DFT results

At the PBEsol on r2SCAN+rVV10 geometries level, a free-standing (100) slab of tetragonal (P42/nmc) HfO$_{2}$ with 8 cation layers (indexed with a = 3.6 Å, b = 3.6 Å, c = 5.2 Å, coverage of 1 HF per 37 Å² on each surface) (remark: not checked against measurements; it may have no barrier to the lower form; rough, as the bare film leaves this phase; only metastable) shows an energy change from the bare film (per HF taken up, negative if favorable) of -1.820 eV.

According to LDA on r2SCAN+rVV10 geometries, an unsupported (011) nanosheet comprising 8 cationic layers of orthorhombic Pca21-Hf$_{0.5}$Zr$_{0.5}$O$_{2}$ (polar axis c, Hf and Zr in alternate planes, with 1 × (O replaced by N on the positive face and O replaced by F on the negative face) per 37 Å² cell) (remark: not checked against measurements; rough, as the bare film leaves this phase) has an energy change from the bare film (per pair of charges put on the faces, taking up HF and NH3 and giving off H2O, negative if favorable) of 1.693 eV.

According to r2SCAN+rVV10, a free-standing (011) film of 8 cation layers cut from polar orthorhombic (Pca21) ZrO2 (polar axis c, with 3 NH3 taken up on each face per 38 Å² cell) (remark: not checked against measurements; includes the effect of the field from its faces' net charge; it may have no barrier to the lower form; rough, as the bare film leaves this phase; only metastable) has an energy change from the bare film (per NH3 taken up, negative if favorable) of -0.804 eV.